Calculated properties

Sn3S3Se2Te [Cm], sheet, 2 layers | r2SCAN+rVV10 (remark: doubtful) | E_vac − E_VBM 5.93 eV